the reaction C6H6* + O* → cyclo[CCHCHCHCHCH]* + OH* on Rh(211) was studied in rev-vdW-DF2, where its C-H distance in the transition state (breaking bond) equals 1.43 Å, its H-O distance in the transition state (forming bond) equals 1.31 Å, its magnitude of the transition state's imaginary frequency (rigid slab) equals 1691 cm-1, its net Bader charge on the adsorbate in the transition state equals -0.85 e and its zero-point correction to the forward barrier equals -0.21 eV.